Relaxed structures from a DFT study of the aqueous oxidation of the Si-Ge bond of Si(GeH3)(OH)2-GeH3 (a cluster model of SiGe) by H2O2; 1 further explicit water

They can include metastable forms and fragments. Learned potentials proposed many of the starting structures.

The reactants' complex (2 Ge, 12 H, 5 O and 1 Si atoms, singlet), relaxed in B3LYP-D4 in a continuum of water:
20
pbc="F F F"
O -0.35 1.123 -1.335
Si -0.335 -0.461 -0.773
O 1.245 -0.798 -0.461
Ge -1.054 -1.951 -2.503
Ge -1.663 -0.594 1.224
O 1.298 2.882 -0.043
O 0.816 2.665 1.299
O 2.171 0.34 1.839
H -1.207 1.529 -1.544
H 1.641 -0.426 0.367
H -2.487 -1.6 -2.952
H -1.055 -3.41 -2.001
H -0.128 -1.862 -3.736
H -0.922 0.016 2.434
H -1.997 -2.063 1.563
H -2.996 0.165 1.049
H 0.699 2.301 -0.578
H 1.321 1.859 1.579
H 1.866 -0.13 2.633
H 3.134 0.414 1.94

The products' complex (2 Ge, 12 H, 5 O and 1 Si atoms, singlet), relaxed in B3LYP-D4 in a continuum of water:
20
pbc="F F F"
O 0.292 1.159 -2.482
Si 0.461 0.345 -1.056
O 1.263 -1.049 -1.365
Ge 1.593 1.633 0.602
Ge -2.653 0.922 -0.646
O 1.514 -2.665 0.782
O -1.06 0.017 -0.543
O -1.027 -1.905 1.492
H 1.085 1.488 -2.932
H 1.434 -1.661 -0.597
H 0.775 2.881 0.996
H 2.979 2.112 0.118
H 1.81 0.794 1.88
H -3.204 0.665 -2.054
H -2.333 2.401 -0.391
H -3.499 0.285 0.46
H 2.162 -2.333 1.422
H -1.118 -1.206 0.806
H 0.63 -2.448 1.171
H -1.104 -1.437 2.337

An intermediate (2 Ge, 12 H, 5 O and 1 Si atoms, singlet), relaxed in B3LYP-D4 in a continuum of water:
20
pbc="F F F"
O 0.736 -1.323 -0.417
Si -0.28 0.299 -0.006
O 0.205 0.006 1.576
Ge 1.257 1.496 -1.411
Ge -1.927 2.092 0.437
O -1.654 -0.428 -0.756
O -1.497 -1.682 -1.549
O 1.748 -2.776 1.52
H 1.117 -1.862 0.347
H -0.146 0.619 2.238
H 1.15 1.037 -2.885
H 1 3.021 -1.394
H 2.726 1.274 -0.978
H -3.223 1.68 1.19
H -2.406 2.793 -0.863
H -1.304 3.229 1.3
H 2.67 -3.026 1.345
H -2.115 -2.274 -1.081
H 1.782 -2.263 2.343
H 0.161 -1.912 -0.958
